Computed values

* Mg5S3Se2 (R3m), (11-20) surface, 8.2 Å film: PBEsol calculated band gap 2.94 eV
* monoclinic Ga2O3 (100) surface, film thickness 17.7 Å: HSE06@PBE calculated band gap 4.21 eV; vs expt.: bulk Ga2O3 (β, C2/m): optical gap 4.7 eV (single crystal, (100) face, UV transmission)
* Ni2TlS2, (101) thin film, ca. 7 Å thick, outermost sulfur exchanged for tellurium: HSE03 calculated band gap 0.00 eV
* ZnSnN2 (Pca21), (100) surface, 14.8 Å film: HSE06 calculated band gap 0.65 eV
* rock-salt InN (Fm-3m, cubic): TPSS calculated band gap 0.00 eV; vs expt.: InN (P63mc): band gap 0.7 eV (approximate)
* MgSiO3 (C2/m, monoclinic): HSE06@PBE calculated band gap 6.50 eV; vs expt.: MgSiO3 (enstatite, Pbca): band gap 8.8 eV (300 K, normal-incidence specular reflectance)
* SnSiO4 (Pmn21, orthorhombic): PBEsol calculated band gap 2.06 eV
* cristobalite SiO2 (001) surface (P41212, tetragonal), film thickness 8.6 Å: HSE06@PBE calculated band gap 5.64 eV; vs expt.: bulk SiO2 (phase not stated): band gap 9.0 eV (indirect)